- MnNi2Pt9 in P-3m1, no. 164: DFT-PBEsol formation energy referenced to the Pm-3m phases of MnPt3 and NiPt3 6.556 meV atom⁻¹, Hill-averaged Poisson ratio 0.331, speed of sound (longitudinal, polycrystalline) 4.585 km s⁻¹, aggregate shear-wave velocity V_S 2.306 km s⁻¹, elastic-constant Debye temperature T_D 318.1 K